First-principles data

Pt8Bi in C2/m | DFT (PBEsol) | DOS within ~0.4 eV of EF: 1.064 states/eV per atom
ordered Hg0.5Zn0.5S0.5Se0.5(110) surface in P2221, slab thickness = 8.1 Å | DFT (PBEsol) | surface energy σ: 0.26 J/m2
HfNbV2C4 in R3m | DFT (PBEsol) | DOS within ~0.4 eV of EF: 0.407 states/eV per atom
RbHgGaF6 in P312, neutral F vacancy, supercell size: 27 atoms | r2SCAN meta-GGA | total spin moment ms of the cell: 1 Bohr magnetons | largest atomic spin magnetic moment: 0.293 Bohr magnetons
La3Ir2PtSn3 in P-62m | DFT (PBEsol) | E_f: -0.90 eV per atom
CaAuSb in P63mc, (10-10) surface, 4.0 Å film | SG4 | electron affinity χ: 3.31 eV
Cd2SSe in Pmmn, (010) surface, 11.0 Å film | r²SCAN+rVV10 | E_vac − E_VBM: 5.30 eV
silver phosphate in R3c | r2SCAN meta-GGA | a: 8.503 Å | cell parameter along the c axis: 10.46 Å | density: 6.366 g/cm³ | mean nearest-neighbour (NN) spacing: 1.807 Å | average nearest-neighbor distance around P (CN = 4): 1.549 Å; vs lab value: Ag3PO4 (cubic, P-43n): density 6.37 g/cm³ (298 K)
NaSrBi in P-62m | GW (G₀W₀@PBE) | calculated band gap Eg: 0.72 eV
AlBN2 in C222, under +3% of biaxial strain in the (110) plane ({100} on the underlying cubic axes) | HSE06 hybrid DFT | calculated largest energy gap near the Fermi level: 3.620 eV | calculated electronic gap between occupied and empty levels: 3.620 eV
MgZn2F6 in P-31m | DFT (PBEsol) (remark: without LO-TO splitting) | highest Γ-point phonon frequency: 466 cm^-1
La6AgGa(100) surface in I4/mmm, slab thickness = 10.6 Å | HSEsol (remark: doubtful: it includes the strain energy of another functional's geometry) | surface energy σ: 0.76 J/m2
Ta2Te3, nanosheet | HSE06 hybrid DFT (remark: doubtful) | DOS within ~0.4 eV of EF: 0.224 states/eV per atom
Pd8AuIn2(001) surface in Immm, slab thickness = 18.0 Å | DFT (PBEsol) | electron work function: 4.82 eV
cubic hafnium(IV) nitride, neutral H interstitial defect, 28-atom simulation cell, N-rich chemical potentials | DFT-LDA (remark: doubtful: it includes the strain energy of another functional's geometry) | formation enthalpy: 1.75 eV
HfPdNi in I4mm | r2SCAN meta-GGA | V/N: 15.3 Å3/atom